Q: What does rev-vdW-DF2 give for subsurface F interstitial in Si/Ti-terminated C54-TiSi<sub>2</sub>(131) (axes a < b < c, the most weakly bound atom of an adsorbed layer of 9.5 F atoms/nm² (7 per cell), with the others left on the surface, most stable site up to 2.15 Å deep) (remark: metastable, as a structure with a displaced host atom lies over 1 eV lower)?
A: The vibrational frequency of F in the fixed host (lowest of three modes) is 253 cm⁻¹, the vibrational frequency of F in the fixed host (middle of three modes) is 324 cm⁻¹ and the vibrational frequency of F in the fixed host (highest of three modes) is 426 cm⁻¹.

Task: estimate the r²SCAN+rVV10//rev-vdW-DF2 result for the surface reaction PH<sub>2</sub>_ads → PH_ads + H_ads on single-crystal Pt(111) (remark: the same calculation in rev-vdW-DF2 missed its lab check).
Answer: activation barrier from the adsorbed reactant 0.14 eV

Q: What does rev-vdW-DF2 give for the reaction Hf(CH3NCH2)(N(CH3)2)3* → Hf(N(CH3)2)3* + CH3NCH2* on Si-terminated HfSi(210) (axes b < c < a) (remark: this method missed its lab check)?
A: The activation barrier from the adsorbed reactant is 0.77 eV.

Q: What does r²SCAN on HSE06 geometries give for carbon on the oxygen site in hexagonal lanthanum sesquioxide (net charge 0, electron spin 1, O position with 6 × La at d<sub>avg</sub> = 2.73 Å, defect symmetry ≈ C2h)?
A: The net spin on all the C atoms is 1.60 electrons, the net spin on all the La atoms is 0.22 electrons and the net spin on all the O atoms is 0.18 electrons.

Q: What does rev-vdW-DF2 give for cyclo[CH2CH2CH2CHCH] adsorbed on Ir(100)?
A: The zero-point energy change on adsorption is -0.06 eV, the net Bader charge on the adsorbate is -0.03 e, the work function change on adsorption (one adsorbate per 1.19 nm²) is -0.90 eV and the highest harmonic wavenumber of the adsorbate is 3006 cm-1.

Task: estimate the RPBE on r²SCAN geometries result for the recoil ejection of Cu from the surface of (111) surface of copper, initially bare, with 9.1 chlorine atoms added per square nanometer (0 K, 0.66 nm² cell, Cu kicked outward along the normal, 9 Cu-Cu and 3 Cu-Cl bonds to the surface, 1.60 Å below the topmost atom) (remark: the same calculation in r2SCAN missed its lab check on differences between elements' cohesive energies).
Answer: frozen-atom removal energy (to take neutral Cu far away with every atom frozen) 3.31 eV

Task: estimate the DFT (PBEsol) result for Zn segregated at the Σ5 (310)[001] symmetric tilt grain boundary in bcc W (A = 0.79 nm² per solute) (remark: only its sign in r2SCAN was checked against measurements).
Answer: Rice-Wang change in the work of separation per solute atom (negative if embrittling) (solute at its most stable site on either fracture surface) -1.86 eV

Task: estimate the r²SCAN on HSE06 geometries result for a complex of hydrogen in an interstitial position and aluminum on the yttrium site in cubic yttrium sesquioxide (charge +2, spin 1/2, on the Y site with 6 O at a mean 2.28 Å, about C1 symmetry, nucleus: O with 1 Al at 1.82 Å and 3 Y at 2.37 to 2.60 Å, 2.83 Å from the atom with the most spin).
Answer: quadrupole coupling eQVzz/h of ¹⁷O -2.32 MHz and net spin on the atom (in its Voronoi cell) 0.068 electrons

Task: estimate the optB88-vdW//rev-vdW-DF2 result for the surface reaction CH<sub>2</sub>F<sub>2</sub>_ads → CHF<sub>2</sub>_ads + H_ads on single-crystal Rh(100) (remark: not checked against measurements).
Answer: reaction energy (each species adsorbed separately) -0.25 eV

Q: What does ωB97X-D3(BJ) give for gaseous InF3(CO)⁻ (doublet, in loosely held pieces, anion of: carbonyltrifluoroindium)?
A: The shortest In-F distance is 2.022 Å and the In-C distance is 3.579 Å.

Task: estimate the RPBE//rev-vdW-DF2 result for the bond-breaking step HCOOH* → CHOH* + O* on chlorine-precovered molybdenum (321), 7.2 Cl nm⁻² (simulation cell of 1.11 nm² in the surface plane) (remark: the layer rearranges into a higher form than its reference, and a lower one may exist; the reactant is unbound in this method, so this means little).
Answer: activation barrier from the adsorbed reactant 0.41 eV

Q: What does DFT (r2SCAN) give for a Ga atom (with a share of the trapped electrons; neighbours O at 1.86, 1.90 and 1.91 Å; nearest metal Zn at 2.40 Å; 1.45 Å from the defect) at an O vacancy (charge 0; the missing O was bonded to 1 Ga and 3 Zn; nearest metals Ga at 1.4 Å, Zn at 1.7 Å, Zn at 2.0 Å, Zn at 2.3 Å and Zn at 3.4 Å) in Ga-Zn-O in the amorphous phase (Ga:Zn at. ratio 1:5) (remark: such values missed their lab check; a learned potential made the glass)?
A: The quadrupole coupling C_Q of ⁷¹Ga is -13.1 MHz and the field-gradient asymmetry η is 0.15.